First-principles data

zincblende indium(III) arsenide, Sn atom occupying an In lattice site (Sn(In)), charge +1, no free-carrier scattering, 1e20 defects/cm³ / PBEsol (partly with r²SCAN force constants) + T-matrix and Boltzmann transport (remark: the same calculation in r2SCAN missed its lab check on dopants that give free carriers; the defect's scattering is probably a little low; the host's gap nearly or wholly closes in this functional) / reduction of the lattice thermal conductivity at 300 K 8.9 % / added thermal resistivity at 300 K 4.7 m K/kW
wurtzite aluminium nitride (space group P63mc, #186), Ga atom occupying an Al lattice site (Ga(Al)), neutral, 1e20 defects/cm³, averaged over directions / HSE06 (partly with r²SCAN force constants) + T-matrix and Boltzmann transport (remark: the same calculation in r2SCAN missed its lab check) / reduction of the lattice thermal conductivity at 300 K 46 % / added thermal resistivity at 300 K 2.5 m K/kW
C (space group Fd-3m), W on C's site, charge +1, 1 unpaired electron, no free-carrier scattering, 1e20 defects/cm³ / r²SCAN + T-matrix and Boltzmann transport (remark: this method missed its lab check on dopants that give free carriers; leaves out scattering by the defect's spin or reorientation; rough, as its electronic state depends on the k-points; the force constants are rough) / reduction of the lattice thermal conductivity at 300 K 87 % / added thermal resistivity at 300 K 2.8 m K/kW
3C-SiC (space group F-43m), Mn on C's site, charge +1, 2 unpaired electrons, Mn relaxed off the site, like an interstitial beside a vacancy, no free-carrier scattering, 1e20 defects/cm³ / HSE06 (partly with r²SCAN force constants) + T-matrix and Boltzmann transport (remark: the same calculation in r2SCAN missed its lab check on dopants that give free carriers; the defect's scattering is probably a little low; leaves out scattering by the defect's spin or reorientation; may not be converged in the phonon mesh; from a small supercell, whose images affect the defect strongly) / reduction of the lattice thermal conductivity at 300 K 65 % / added thermal resistivity at 300 K 3.4 m K/kW
monoclinic gallia, H atom occupying an O lattice site (H(O)), threefold (two tetrahedral Ga neighbors) O site, charge +1, no free-carrier scattering, 1e20 defects/cm³, averaged over directions / HSE06 (partly with r²SCAN force constants) + T-matrix and Boltzmann transport (remark: the same calculation in r2SCAN missed its lab check on dopants that give free carriers; the defect's scattering is probably a little low; probably a little high, from the phonon mesh) / reduction of the lattice thermal conductivity at 300 K 8.2 % / added thermal resistivity at 300 K 5.5 m K/kW
monoclinic hafnium dioxide, oxygen monovacancy (V_O), threefold O site, charge +2, no free-carrier scattering, 1e20 defects/cm³, averaged over directions / HSE06 (partly with r²SCAN force constants) + T-matrix and Boltzmann transport (remark: the same calculation in r2SCAN missed its lab check on dopants that give free carriers; the defect's scattering is probably a little low; the host's anharmonic force constants fit less well than usual; a lower structure may have been missed; this charge state may not be the stable one) / reduction of the lattice thermal conductivity at 300 K 18 % / added thermal resistivity at 300 K 17 m K/kW
zincblende gallium(III) antimonide (space group F-43m, #216), Ge atom occupying a Ga lattice site (Ge(Ga)), charge +1, no free-carrier scattering, 1e20 defects/cm³ / HSE06 (partly with r²SCAN force constants) + T-matrix and Boltzmann transport (remark: the same calculation in r2SCAN missed its lab check on dopants that give free carriers; the defect's scattering is probably a little low; the change in the bonds probably reaches beyond the atoms calculated) / reduction of the lattice thermal conductivity at 300 K 5.4 % / added thermal resistivity at 300 K 1.4 m K/kW
zincblende gallium(III) arsenide, Te atom occupying an As lattice site (Te(As)), charge +1, no free-carrier scattering, 1e20 defects/cm³ / PBEsol (partly with r²SCAN force constants) + T-matrix and Boltzmann transport (remark: the same calculation in r2SCAN missed its lab check on dopants that give free carriers; the defect's scattering is probably a little low) / reduction of the lattice thermal conductivity at 300 K 24 % / added thermal resistivity at 300 K 8.9 m K/kW
zincblende indium(III) phosphide (space group F-43m, #216), S atom occupying a P lattice site (S(P)), charge +1, no free-carrier scattering, 1e20 defects/cm³ / PBEsol (partly with r²SCAN force constants) + T-matrix and Boltzmann transport (remark: the same calculation in r2SCAN missed its lab check on dopants that give free carriers; the defect's scattering is probably a little low) / reduction of the lattice thermal conductivity at 300 K 26 % / added thermal resistivity at 300 K 6.7 m K/kW
β-trisilicon tetranitride (space group P63/m, #176), C atom occupying a Si lattice site (C(Si)), charge -2, C relaxed off the site, no free-carrier scattering, 1e20 defects/cm³, averaged over directions / HSE06 (partly with r²SCAN force constants) + T-matrix and Boltzmann transport (remark: the same calculation in r2SCAN missed its lab check on dopants that give free carriers; the defect's scattering is probably a little low; this method makes the pure crystal's conductivity far too high; a defect's relative effect may be much too large) / reduction of the lattice thermal conductivity at 300 K 45 %
cubic boron monoarsenide (space group F-43m, #216), Mo atom occupying a B lattice site (Mo(B)), charge -1, no free-carrier scattering, 1e20 defects/cm³ / PBEsol (partly with r²SCAN force constants) + T-matrix and Boltzmann transport (remark: the same calculation in r2SCAN missed its lab check on dopants that give free carriers; from a small supercell, whose images affect the defect strongly) / reduction of the lattice thermal conductivity at 300 K 90 % / added thermal resistivity at 300 K 7.1 m K/kW
wurtzite gallium(III) nitride (space group P63mc, #186), Sc atom occupying a Ga lattice site (Sc(Ga)), neutral, 1e20 defects/cm³, averaged over directions / HSE06 (partly with r²SCAN force constants) + T-matrix and Boltzmann transport (remark: the same calculation in r2SCAN missed its lab check; from a small supercell, whose images affect the defect strongly) / reduction of the lattice thermal conductivity at 300 K 26 % / added thermal resistivity at 300 K 1.5 m K/kW
zincblende Ge0.5Si0.5 (space group F-43m, #216), interstitial O (O(i)), ordered model, neutral, 1e20 defects/cm³ / PBEsol (partly with r²SCAN force constants) + T-matrix and Boltzmann transport (remark: the same calculation in r2SCAN missed its lab check; from a small supercell, whose images affect the defect strongly; the real, disordered material conducts heat much less well; rough, as an atom is too loosely held to be harmonic) / reduction of the lattice thermal conductivity at 300 K 42 % / added thermal resistivity at 300 K 6.6 m K/kW
alpha-aluminium oxide, Co atom occupying an Al lattice site (Co(Al)), charge -1, 3 unpaired electrons, no free-carrier scattering, 1e20 defects/cm³, averaged over directions / r²SCAN + T-matrix and Boltzmann transport (remark: this method missed its lab check on dopants that give free carriers; the defect's scattering is probably a little low; leaves out scattering by the defect's spin or reorientation) / reduction of the lattice thermal conductivity at 300 K 17 % / added thermal resistivity at 300 K 5.2 m K/kW
BN (space group F-43m), As on B's site, neutral, 1e20 defects/cm³ / r²SCAN + T-matrix and Boltzmann transport (remark: this method missed its lab check) / reduction of the lattice thermal conductivity at 300 K 69 % / added thermal resistivity at 300 K 2.7 m K/kW
wurtzite zinc(II) oxide (space group P63mc, #186), interstitial F (F(i)), charge -1, no free-carrier scattering, 1e20 defects/cm³, averaged over directions / PBEsol (partly with r²SCAN force constants) + T-matrix and Boltzmann transport (remark: the same calculation in r2SCAN missed its lab check on dopants that give free carriers; the defect's scattering is probably a little low) / reduction of the lattice thermal conductivity at 300 K 22 % / added thermal resistivity at 300 K 6.1 m K/kW
rutile SnO2 (space group P42/mnm), Fe on Sn's site, charge +1, 3 unpaired electrons, no free-carrier scattering, 1e20 defects/cm³, averaged over directions / HSE06 (partly with r²SCAN force constants) + T-matrix and Boltzmann transport (remark: the same calculation in r2SCAN missed its lab check on dopants that give free carriers; the defect's scattering is probably a little low; leaves out scattering by the defect's spin or reorientation; the change in the bonds probably reaches beyond the atoms calculated) / reduction of the lattice thermal conductivity at 300 K 20 % / added thermal resistivity at 300 K 5.3 m K/kW
bixbyite indium sesquioxide (space group Ia-3, #206), S atom occupying an O lattice site (S(O)), neutral, 1e20 defects/cm³ / HSE06 (partly with r²SCAN force constants) + T-matrix and Boltzmann transport (remark: the same calculation in r2SCAN missed its lab check) / reduction of the lattice thermal conductivity at 300 K 9.3 % / added thermal resistivity at 300 K 8.1 m K/kW
elemental silicon-I, Y at a substitutional site (Y(Si)), charge -1, Y relaxed off the site, no free-carrier scattering, 1e20 defects/cm³ / r²SCAN + T-matrix and Boltzmann transport (remark: this method missed its lab check on dopants that give free carriers; rough, as an atom is too loosely held to be harmonic) / reduction of the lattice thermal conductivity at 300 K 77 % / added thermal resistivity at 300 K 20 m K/kW
zincblende aluminium antimonide, Be atom occupying an Al lattice site (Be(Al)), charge -1, no free-carrier scattering, 1e20 defects/cm³ / r²SCAN + T-matrix and Boltzmann transport (remark: this method missed its lab check on dopants that give free carriers; the defect's scattering is probably a little low) / reduction of the lattice thermal conductivity at 300 K 25 % / added thermal resistivity at 300 K 5.4 m K/kW
wurtzite beryllia (space group P63mc, #186), Zn atom occupying a Be lattice site (Zn(Be)), neutral, 1e20 defects/cm³, averaged over directions / HSE06 (partly with r²SCAN force constants) + T-matrix and Boltzmann transport (remark: the same calculation in r2SCAN missed its lab check) / reduction of the lattice thermal conductivity at 300 K 53 % / added thermal resistivity at 300 K 2.9 m K/kW
magnesia (space group Fm-3m, #225), Pb atom occupying a Mg lattice site (Pb(Mg)), neutral, 1e20 defects/cm³ / HSE06 (partly with r²SCAN force constants) + T-matrix and Boltzmann transport (remark: the same calculation in r2SCAN missed its lab check) / reduction of the lattice thermal conductivity at 300 K 38 % / added thermal resistivity at 300 K 11 m K/kW
cubic aluminium phosphide, Y atom occupying an Al lattice site (Y(Al)), neutral, 1e20 defects/cm³ / PBEsol (partly with r²SCAN force constants) + T-matrix and Boltzmann transport (remark: the same calculation in r2SCAN missed its lab check; from a small supercell, whose images affect the defect strongly) / reduction of the lattice thermal conductivity at 300 K 57 % / added thermal resistivity at 300 K 16 m K/kW
IGZO (space group R3m, #160), Y atom occupying a Ga lattice site (Y(Ga)), ordered model, neutral, 1e20 defects/cm³, averaged over directions / PBEsol (partly with r²SCAN force constants) + T-matrix and Boltzmann transport (remark: the same calculation in r2SCAN missed its lab check; the real, disordered material conducts heat much less well; probably a little high, from the phonon mesh) / reduction of the lattice thermal conductivity at 300 K 9.1 % / added thermal resistivity at 300 K 4.3 m K/kW
B3 aluminium arsenide, Se atom occupying an As lattice site (Se(As)), charge +1, no free-carrier scattering, 1e20 defects/cm³ / r²SCAN + T-matrix and Boltzmann transport (remark: this method missed its lab check on dopants that give free carriers; the defect's scattering is probably a little low; the change in the bonds probably reaches beyond the atoms calculated) / reduction of the lattice thermal conductivity at 300 K 13 % / added thermal resistivity at 300 K 1.4 m K/kW
zincblende gallium(III) phosphide (space group F-43m, #216), Ti atom occupying a Ga lattice site (Ti(Ga)), charge +1, no free-carrier scattering, 1e20 defects/cm³ / r²SCAN + T-matrix and Boltzmann transport (remark: this method missed its lab check on dopants that give free carriers; the defect's scattering is probably a little low) / reduction of the lattice thermal conductivity at 300 K 52 % / added thermal resistivity at 300 K 10 m K/kW